{"compound": "Al3InN4", "space_group": "P-43m", "method": "RPA@r²SCAN", "energy of mixing from AlN and InN in the F-43m structure [meV/atom]": 56.96}
{"compound": "ordered Al0.5In0.5N", "space_group": "P-4m2", "method": "PET-MAD-S 1.6 (machine-learned potential)", "energy of mixing from AlN and InN in the F-43m structure [meV/atom]": 59.45}